H-covered 4H-SiC(0001) with bilayer steps, reaction SiH4(g) + H* → SiH3* + H2(g) (exchange with a surface group; the molecule's Si atom gives one of its own H atoms to the leaving group, and takes the surface's) at a surface C atom at a step's edge, 2.62 nm² cell
functional: r2SCAN+rVV10
remark: not checked against measurements
adsorption energy before reaction (negative if bound): -0.19 eV
ΔE$_{rxn}$ from the separated reactants to the separated products: 0.38 eV
reaction energy from separated reactants to adsorbed products, before desorption: 0.36 eV
desorption energy of the volatile product: 0.02 eV

dimer-reconstructed Si(100)-(2×1) surface with each dimer atom capped by one H, etch step (*Ge)2(*SiH)SiH + H2O2(g) → (*Ge)(*SiH)SiH(OH) + *Ge(OH) (H2O2 breaking the Si-Ge back bond; Ge in place of two of the site's Si neighbours), cell area 1.18 nm²
functional: HSE06-D3(BJ)//r2SCAN+rVV10 with a ωB97M-V cluster correction
remark: not checked against measurements
adsorption energy before reaction (negative if bound): -0.26 eV
reaction energy with the separated reactants as the zero of energy: -3.51 eV

amorphous SiO$_{2}$ terminated with free OH groups at 1.4 per nm², etch step (*O)2SiF2 + HF(g) → (*O)SiF3 + *OH (HF breaking the Si-O back bond, with a neighbouring group of the surface as the proton's relay; once the site has reacted with 1 HF), cleavage of the 1.60 Å bond of the Si initially coordinated by F at 1.58 and 1.58 Å and O at 1.59 and 1.60 Å, cell area 1.45 nm²
functional: HSE06-D3(BJ)//r2SCAN+rVV10 with a ωB97M-V cluster correction
remark: not checked against measurements; one patch of a glass that a learned potential made; one site of one small amorphous model; the surface is metastable, as it has a lower form
reactant adsorption energy (negative if bound): -0.40 eV

Si(001)-(2×1):H surface, apart from the reacting sites, reaction Si3H8(g) → Si2H5* + SiH3* (dissociative adsorption; Si2H5 goes to the Ge atom and SiH3 to the Si atom) at the two atoms of one dimer (bare Si and bare Ge), surface supercell of 2.36 nm²
functional: r2SCAN+rVV10
remark: not checked against measurements
adsorption energy before reaction (negative if bound): -0.61 eV
reaction energy with the separated reactants as the zero of energy, to the product: -2.52 eV

hydroxylated bixbyite Y2O3(111), with 3.1 bridging OH per nm², reaction OH* + aniline → NHPh* + H2O (surface group's replacement), 1.94 nm² cell
functional: RPBE//r2SCAN+rVV10
remark: not checked against measurements
adsorption energy before reaction (negative if bound): 0.04 eV
reaction energy at the most stable site found, from separated reactants to separated products: 1.21 eV

otherwise H-covered Ge(110), reaction SiH2Cl2(g) → SiHCl2* + H* (dissociative adsorption) at two bonded surface atoms (bare Ge and bare Ge), 1.36 nm² cell
functional: RPBE//r2SCAN+rVV10
remark: not checked against measurements
adsorption energy before reaction (negative if bound): 0.25 eV
reaction energy with the separated reactants as the zero of energy, to the product: -0.66 eV

β-Si3N4(0001) with 6.0 NH2 and 6.0 NH per nm², reaction N-H* + SiCl4 → N-SiCl3* + HCl (first ligand exchange), 1.50 nm² cell
functional: r2SCAN+rVV10
remark: not checked against measurements
adsorption energy before reaction (negative if bound): -0.43 eV
ΔE$_{rxn}$ from the separated reactants to the separated products: -0.32 eV
reaction energy from separated reactants to adsorbed products, before desorption: -0.27 eV
desorption energy of the volatile product: -0.05 eV

bare Rh(111), reaction Ru(dmbd)(CO)3 → Ru(dmbd)(CO)2* + CO* (dissociative adsorption; dmbd = 2,3-dimethylbutadiene), 0.99 nm² cell
functional: rev-vdW-DF2//r2SCAN+rVV10
remark: not checked against measurements; its electronic state is in doubt; r2SCAN+rVV10's magnetism here may be an artefact
adsorption energy before reaction (negative if bound): -2.91 eV
reaction energy with the separated reactants as the zero of energy, to the product: -3.33 eV
E(product, best site found) − E(separated reactants): -3.98 eV

hydroxylated anatase TiO$_{2}$(001) with 4.7 terminal OH/nm², reaction O-H* + Ti(OiPr)4 → O-Ti(OiPr)3* + iPrOH (first ligand exchange), surface supercell of 1.28 nm²
functional: RPBE//r2SCAN+rVV10
remark: not checked against measurements
adsorption energy before reaction (negative if bound): 0.20 eV
ΔE$_{rxn}$ from the separated reactants to the separated products: 0.31 eV
reaction energy at the most stable site found, from separated reactants to separated products: 0.15 eV
reaction energy from separated reactants to adsorbed products, before desorption: 0.53 eV
desorption energy of the volatile product: -0.22 eV

H-passivated InN(0001), except at the reaction site, reaction In(CH3)3(g) + NH2* → NH(In(CH3)2)* + CH4(g) (exchange with a surface group; the two bonds swap partners) at a surface In atom, three-quarters of the surface atoms H-terminated, an adjacent In among them, A = 1.30 nm² per cell
functional: r2SCAN+rVV10
remark: not checked against measurements; the surface rearranged as it relaxed
adsorption energy before reaction (negative if bound): -0.63 eV
ΔE$_{rxn}$ from the separated reactants to the separated products: -1.23 eV
reaction energy from separated reactants to adsorbed products, before desorption: -1.61 eV
desorption energy of the volatile product: 0.37 eV